Q: What does r2SCAN give for the substitutional Zn-Cl pair (both on Cu sites) in Cu (#225) (separated by 4.39 Å, their lattice sites by 4.37 Å, 2 host atoms adjacent to both, 108-site supercell) (remark: this method missed its lab check on indium's pairs in Cu and Ag)?
A: The binding energy Eb (positive values indicate an attractive interaction) is -0.011 eV.

Task: estimate the r²SCAN+rVV10 result for a top Zn atom (originally bonded to 5 F) carrying 2 CH3COO (the surface has 2 F fewer) on (110) surface of ZnF₂ (in-plane supercell area: 1.65 nm2) (remark: a state may be metastable).
Answer: Bader charge q of the zinc atom 1.50 e, net Bader charge of all ligands -1.32 e, displacement of the Zn atom toward the vacuum 0.14 Å, length of the shortest bond between Zn and a surface atom 2.03 Å and number of remaining Zn–surface bonds 4

Q: What does TASK give for C on O's site with added F near the interface of amorphous Al2O3 on amorphous InGaZnO4 (6.3 Å into the amorphous InGaZnO4 from interface 2) (remark: one site in one model; shallow levels aren't counted; includes a wider rearrangement of the stack; its depth differs with its charge)?
A: The most stable defect charge state with the Fermi energy at the amorphous InGaZnO₄ valence-band edge is 5 e.

Q: What does RPBE//rev-vdW-DF2 give for the reaction SiH3Cl* → SiH3* + Cl* on Si-terminated NiSi2(111) precovered with 15.6 Ni per nm² (1.15 nm² cell)?
A: The forward barrier Ea,fwd, referenced to the adsorbed reactant is 0.36 eV, the Ea,rev (from separately adsorbed products) is 0.53 eV and the Ea,app (from the gas-phase reactant) is -0.53 eV.

Q: What does r2SCAN give for Ga on Si's site next to a vacancy of C in 4H-SiC (P63mc) (in its lowest form at each charge) (remark: not checked against measurements)?
A: The acceptor level (0/-1) above Ev is 2.16 eV, the pressure coefficient of the energy separation from the VBM up to the (0/-1) level is -3 meV/GPa and the pressure coefficient of EC − ε(0/-1) is 5 meV/GPa.

Q: What does r²SCAN+rVV10 give for a ferroelectric o-phase (Pca21) Hf₀.₅Zr₀.₅O₂ (001) layer between two grounded O-terminated RuO₂ (100) contacts (10 cation planes thick, ordered alloy, rutile RuO2 strained to fit the film, abrupt single-domain model, polarization counted from cubic fluorite, at the interface that the polarization points away from) (remark: not checked against measurements; the film reconstructed here)?
A: The areal density of Zr(film)–O(electrode) contacts is 5.0 per nm², the length of the shortest contact between zirconium in the film and oxygen in the electrode is 2.14 Å, the average Zr(film)–O(electrode) contact distance is 2.32 Å, the areal density of Zr(film)–Ru(electrode) contacts is 7.6 per nm², the length of the shortest contact between zirconium in the film and ruthenium in the electrode is 2.93 Å and the average Zr(film)–Ru(electrode) contact distance is 3.36 Å.

Q: What does PBEsol + Landauer transport give for Co solute at the fcc Ir Σ5 (001) twist boundary (replacing Ir, 1.35 solute atoms per nm²) (remark: the same calculation in r2SCAN missed its lab check on pure metals' clean boundaries; what a magnetic solute adds depends strongly on the functional; the functionals differ on the solute's moment; may not be converged)?
A: The RA_doped − RA_clean is 0.020 fΩ m², the resistance-area product is 0.621 fΩ m², the electron reflection coefficient R (mean) is 55.9 % and the Landauer–Büttiker conductance per unit area is 0.9006 ×10¹⁵ S/m².

Q: What does HSE06 on r²SCAN geometries give for an H atom (of a hydroxyl; nearest O at 0.989 and 1.67 Å; its O has In at 2.13 Å (which has 6 O), In at 2.29 Å (6 O), In at 2.31 Å (5 O)) at interstitial H (charge +1; as a hydroxyl; nearest metals In at 2.3 Å, In at 2.6 Å, In at 2.7 Å, In at 2.7 Å and Ga at 3.0 Å) in indium gallium oxide (amorphous, 2 In per 1 Ga) (remark: such values missed their lab check, which had only other elements; a learned potential made the glass)?
A: The ²H NMR quadrupolar coupling parameter C_Q is 0.219 MHz and the asymmetry ηQ of the quadrupole coupling tensor is 0.06.

Q: What does r2SCAN give for a Ga atom (bonded to 5 O at 1.87 to 1.97 Å) in amorphous Ga₂O₃ (undefected host, quenched structure no. 8) (remark: such values missed their lab check; a learned potential made the glass)?
A: The C_Q(⁷¹Ga) is -10.9 MHz and the asymmetry ηQ of the quadrupole coupling tensor is 0.38.

Task: estimate the ωB97M-V/C-PCM//B3LYP-D4 result for silicon nitride Si-N scission by HF₂⁻ with NH₄⁺ (aqueous, cluster model Si(NHSiH₃)(NH₂)₂-NH₂) (extra explicit H2O: 3, etchant: 1 mol/L, preassociated, mechanism: associative) (remark: this method missed its lab check).
Answer: reactant-complex free energy at 25 °C, referenced to the free reactants 20.2 kJ mol⁻¹, Gibbs free energy change at 25 °C from the separated reactants to transition state 1 (Si-F bond-forming step) 39.0 kJ mol⁻¹, free energy ΔG of the reaction intermediate referenced to infinitely separated reactants (adduct, 25 °C) -21.9 kJ mol⁻¹, Gibbs free energy of TS2 (Si–N bond cleavage) relative to the separated reactants at 25 °C -2.3 kJ mol⁻¹ and Gibbs energy ΔG of the post-reactive complex relative to the reactants at infinite separation (25 °C) -48.4 kJ mol⁻¹

Q: What does r²SCAN+rVV10 give for the reaction N2H4(g) + Cl* → N2H3* + HCl(g) (exchange with a surface group; the molecule's H atom bonds to the surface group's Cl atom, and the rest of the molecule stays on the surface) at a surface Ga atom on otherwise clean GaN(10-10) (a neighbouring N bears H, 1.32 nm² cell) (remark: not checked against measurements)?
A: The E_ads of the unreacted molecule (negative = bound) is -2.37 eV and the reaction energy with both reactants and products at infinite separation is 0.40 eV.

Q: What does DLPNO-CCSD(T)/CBS//B3LYP-D4 plus ωB97M-V/SMD solvation give for the breaking of the silicon-silicon bond in Si(SiH₃)F₂-SiH₃ (a molecular model of silicon) by the OH⁻ ion in water (2 extra explicit H2O, [etchant] = 1 M, associative pathway) (remark: this method missed its lab check; the change with temperature is unreliable)?
A: The log₁₀(k_TST/s⁻¹) per bond (80 °C, [etchant] = 1 M) is 6.1.

Task: estimate the r²SCAN on r²SCAN+rVV10 geometries result for intact adsorbed dicobalt hexacarbonyl tert-butylacetylene on bare C54-phase TiSi₂(001) (surface coverage 0.64 nm⁻²) (remark: the thin slab distorts; the surface is metastable, as it has a lower form; partly dissociated, with a bond stretched by over 18%).
Answer: surface work function in the presence of the adsorbate 4.51 eV

Q: What does ωB97M-V//r²SCAN+rVV10 give for SiBr4 adsorbed on bare monoclinic ZrO2(-111) (coverage 0.75 per nm², intact) (remark: not checked against measurements; at best metastable, as a reacted form is lower in r2SCAN+rVV10)?
A: The adsorption energy, defined as E(adsorbate/surface) − E(surface) − E(free adsorbate) is -0.99 eV.

Task: estimate the HSE06 result for C on Al's site next to Zr on Al's site in α-Al2O3 (R-3c) (in its lowest form at each charge) (remark: not checked against measurements).
Answer: lowest principal value of the elastic dipole tensor for q = +2, EF = E_VBM (positive = expansive) 14.2 eV, elastic dipole P_mid (intermediate eigenvalue, positive for outward expansion of the crystal), charge +2, EF = VBM 14.2 eV and highest elastic dipole principal value for the defect with charge +2, Fermi level at the top of the valence band (expansion positive) 36.1 eV

Q: What does B3LYP-D4/C-PCM give for the third transition state in the aqueous cleavage of the Ge-Si bond of GeH3-SiH3 (a cluster model of SiGe) by F⁻ with NH4⁺ (3 further explicit waters, etchant at 1 mol/L, its parts already together, direct path with no adduct; at this point: H transfer)?
A: The Ge–Si(leaving group) distance is 4.416 Å and the imaginary frequency magnitude is 916 cm⁻¹.

Q: What does r²SCAN+rVV10 give for the band of the rock of CH3 bonded to N (mixed with the antisymmetric N-C stretch of CH3 bonded to N; torsion of OH bonded to Si; the 2nd highest in wavenumber of 3 such; 9 modes per cell) at the reacting site after the step Hf-O-H* + Hf(NMe2)4 → Hf-O-Hf(NMe2)3* + HNMe2 (earlier: HfCl4 binds at O-H and loses Cl as HCl, then H2O replaces the grafted group's Cl with OH, releasing HCl (three times)) on α-cristobalite SiO₂(101) with a single-silanol density of 4.9 nm⁻² (slab model with a cell area of 1.6 nm²) (remark: the product may have lower forms)?
A: The contrib. of named motion to band is 72 %.

Task: estimate the PBEsol on HSE06 geometries result for an As_Ge-V_Ge pair in diamond-cubic Ge (#227) (at the measured lattice, charge 0, spin 1/2, about Cs symmetry, nucleus: Ge with 4 Ge at 2.44 to 2.48 Å, 2.48 Å from the atom with the most spin, mean of 2 alike) (remark: probably depends on the cell's size; sensitive to the k-mesh).
Answer: ∫(ρ↑ − ρ↓) dV over the atom's Voronoi cell 0.037 electrons

Task: estimate the binary-encounter-Bethe (BEB) theory on G0W0 levels//ωB97X-D3(BJ) result for gaseous GeH2(OH) (name: dihydrido(hydroxo)germanium) (remark: not checked against measurements).
Answer: electron-impact ionization rate constant (Maxwellian EEDF, Te = 2 eV) 2.4e-16 m³/s, electron-impact ionization rate constant (Maxwellian EEDF, Te = 3 eV) 1.7e-15 m³/s, electron-impact ionization rate constant (Maxwellian EEDF, Te = 5 eV) 9.8e-15 m³/s and electron-impact ionization rate constant (Maxwellian EEDF, Te = 10 eV) 4.7e-14 m³/s

Q: What does r2SCAN give for an O atom (bonded to 3 Ga; 2.92 Å from the defect) at interstitial H (charge +1; as a hydroxyl; nearest metals Ga at 2.3 Å, Ga at 2.5 Å, Ga at 2.5 Å, Ga at 2.9 Å and Zn at 3.0 Å) in amorphous phase of In-Ga-Zn-O with 2:3:1 cation stoichiometry (remark: such values missed their lab check; a learned potential made the glass; includes a lasting rearrangement of the glass)?
A: The ¹⁷O C_Q is 5.94 MHz and the asymmetry ηQ of the quadrupole coupling tensor is 0.10.

Task: estimate the HSE06-D3(BJ)//r²SCAN+rVV10 result for the reaction Si-H* + Sb(OEt)3 → Si-Sb(OEt)2* + EtOH (ligand exchange on a hydrogen-ended surface) on H-passivated Si(100)-(2×1), each dimer atom bonded to one H (1.18 nm² simulation cell) (remark: not checked against measurements).
Answer: E_ads of the unreacted molecule (negative = bound) -0.82 eV, reaction energy with both reactants and products at infinite separation -0.64 eV and reaction energy from separated reactants to adsorbed products, before desorption -0.17 eV

Q: What does r2SCAN give for Mo on Mg's site in MgZnO2 (Pmc21) (an ordered alloy) (remark: the spin is unsure)?
A: The unpaired electron count at charge +4 is 0.0, the unpaired electron count at charge +3 is 1, the unpaired electron count at charge +2 is 2, the Mo site-projected magnetic moment inside the PAW augmentation sphere, defect charge +3 is 0.81 μB and the Mo site-projected magnetic moment inside the PAW augmentation sphere, defect charge +2 is 1.65 μB.

Q: What does HSE06 on r²SCAN geometries give for an In atom (neighbours O at 2.07, 2.10, 2.11, 2.11 and 2.26 Å; nearest metal Ga at 2.91 Å; 2.33 Å from the defect) at an O vacancy (charge +2; the missing O was bonded to 4 In; nearest metals In at 2.3 Å, In at 2.5 Å, In at 2.6 Å, In at 2.9 Å and In at 3.2 Å) in amorphous phase of In-Ga-Zn-O with 3:2:1 cation stoichiometry (remark: such values missed their lab check, which had only other elements; a learned potential made the glass)?
A: The ¹¹⁵In NMR quadrupolar coupling parameter C_Q is 228 MHz and the asymmetry ηQ of the quadrupole coupling tensor is 0.76.

Q: What does r2SCAN give for interstitial Ca (Caᵢ) diffusion in Cu₂O (#224) (path: the lowest for long-range travel, charge +2) (remark: not checked against measurements)?
A: The Em is 0.26 eV.